{"formula": "NiCu4Al5", "sg": "P4/mmm", "case": "(101) surface, 5.8 Å film", "xc": "r2SCAN+rVV10", "vacuum work function [eV]": 4.36}